Calculated properties

Crystal; Case; Functional; Remark; Result
otherwise Br-saturated Si(001)(2×1); reaction AsH3(g) → AsH2* + H* (dissociative adsorption) at the two atoms of one dimer (bare Si and bare Si), A = 2.36 nm² per surface cell; transition-state theory on RPBE//r²SCAN+rVV10; r2SCAN+rVV10 missed its lab check on barriers; "base-10 logarithm of the per-site rate (s⁻¹, per free site) of barrier crossing from the gas at 1 Torr and 600 °C 1.4; base-10 logarithm of the per-site rate (s⁻¹, per free site) of barrier crossing from the gas at 1 Torr and 800 °C 1.6; base-10 logarithm of the per-site rate (s⁻¹, per free site) of barrier crossing from the gas at 1 Torr and 1000 °C 1.8; log10 of the rate constant in s⁻¹ from the adsorbed state at 400 °C 9.5; log10 of the rate constant in s⁻¹ from the adsorbed state at 600 °C 10.2; log10 of the rate constant in s⁻¹ from the adsorbed state at 800 °C 10.7"
hydroxylated α-cristobalite SiO2(101) with 4.9 single silanols per nm²; "etch step (*NH)(*O)2SiF + HCl(g) → (*O)2SiClF···*NH2 (HCl adding across the Si-N back bond; NH in place of one of the site's O neighbours), surface area of 1.63 nm² per cell"; transition-state theory on HSE06-D3(BJ)//r²SCAN+rVV10; r2SCAN+rVV10 missed its lab check on barriers; "log10 of the rate per empty site in s⁻¹ for gas-phase reactant at 1 Torr crossing the barrier at 25 °C -6.0; log10 of the rate per empty site in s⁻¹ for gas-phase reactant at 1 Torr crossing the barrier at 250 °C -2.5; log10 of the rate per empty site in s⁻¹ for gas-phase reactant at 1 Torr crossing the barrier at 600 °C -0.6; log10 of the rate constant (s⁻¹) from the adsorbed state at 25 °C -2.0; log10 of the rate constant (s⁻¹) from the adsorbed state at 250 °C 3.9; log10 of the rate constant (s⁻¹) from the adsorbed state at 600 °C 6.9"